Calculated properties

r2SCAN meta-GGA gives Ru4NbTa5 in C2/m, monoclinic a mean atomic volume of 16.1 Å³/atom.